Within revPBE, the (010) facet of WSiGe in Pmmn, No. 59 (12.1-Å-thick slab) (remark: doubtful: it includes the strain energy of another functional's geometry) is found to have a surface energy of 1.78 J/m2.
Within SevenNet-l3i5 (machine-learned potential), a Ga_Sn center in SnMn₃ in P6₃/mmc, No. 194 (1/6 substitution) is found to have a substitution energy of -0.50 eV.
Within LAK, the (010) surface of HfZrO4 in P21/m (7.1 Å film) is found to have an electron affinity of 2.08 eV.
The (11-20) surface of WC-type NbN in P-6m2 (4.4 Å film) was studied in GGA-PBE, where its work function equals 3.80 eV. When NbN (phase not stated) is measured, the work function is 3.92 eV.